First-principles data

Crystal & Space group & Functional & Unscreened Drude plasma energy [eV] & Lowest plasmon energy [eV] & Solar absorptance at zero transmittance [%] & Visible light transmittance of a 10 nm film [%] & Mean interband ε″ (800–2500 nm) \\
\hline
TaVWMo & No. 216 & r²SCAN & 7.48 & 11.14 & 35 & 16 & 28 \\